Calculated properties

We ran r2SCAN+rVV10 on NiBi₆Br (C2/m, No. 12) and found that its net magnetic moment μ is 0.00 μB/atom.